NiCo3Fe4 (space group Cmmm), -0.75% uniaxial strain parallel to [010] / PBEsol / density of states within about 0.2 eV of the Fermi energy 0.988 states/eV per atom / spin polarization near the Fermi level -69.40 % / maximum atom-resolved spin moment 2.811 μB
GeSSe, sheet, -2.4% uniaxial strain in its plane, at right angles to a shortest lattice vector / LDA (remark: without LO-TO splitting) / highest phonon wavenumber at q = 0 (without LO–TO splitting) 369 cm-1